{"formula": "amorphous InGaO_x (In/Ga = 1/2)", "case": "In atom (neighbours O at 2.11, 2.13, 2.15 and 2.19 Å; H at 1.83 Å; nearest metal Ga at 3.09 Å; 1.83 Å from the defect) at an O vacancy holding one H (charge +1; as H on metal; the missing O was bonded to 1 In and 3 Ga; nearest metals Ga at 2.1 Å, Ga at 2.1 Å, In at 2.2 Å, Ga at 2.4 Å and Ga at 3.2 Å)", "xc": "r2SCAN meta-GGA", "remark": "not checked against measurements; a learned potential made the glass; without the cell's charged background, about 0.2 eV higher per unit of positive charge; with the core hole its sign may differ", "In 1s binding energy shift without final-state effects, relative to the In average in the defect-free film [eV]": 0.38, "initial-state ΔBE(In 1s) vs. the same atom without the defect [eV]": 0.06}
{"formula": "tetragonal GeSi3", "sg": "P-4m2, #115", "case": "Se_Ge, ordered alloy", "xc": "r2SCAN meta-GGA", "unpaired-electron count n_unp at a net charge of +2": 0.0, "unpaired-electron count n_unp at a net charge of +1": 1, "unpaired-electron count n_unp at a net charge of 0": 0.0, "local magnetic moment on the Se atom in charge state +1, within its PAW sphere [μ_B]": 0.02}
{"formula": "aqueous half-reaction [Pt(OH)4(H2O)2] + 2 e⁻ ⇌ [Pt(OH)4]²⁻ + 2 H2O", "xc": "ωB97M-V/SMD//B3LYP-D4 with 12 explicit outer waters", "remark": "the method's mean absolute error on like measurements is 0.19 V", "E⁰ vs. standard hydrogen electrode [V]": 0.40}
{"formula": "bare tungsten(110)", "case": "reaction WCl5 → WCl4* + Cl* at a full inhibitor layer of bis(dimethylamino)dimethylsilane (bound by SiMe2(NMe2)2 → SiC4H12N* + C2H6N*; 1.3 per nm²), less one molecule per cell,, 1.48 nm² supercell, gas pressure 10 Pa", "xc": "transition-state theory on optB88-vdW//r2SCAN+rVV10", "remark": "not checked against measurements; from a constrained structure, not a true saddle; with estimated vibrations", "log k (base 10, k in s⁻¹) for the surface reaction from the adsorbed state at 400 °C": 13.0, "base-10 logarithm of the reactive sticking coefficient, 400 °C": 0.0}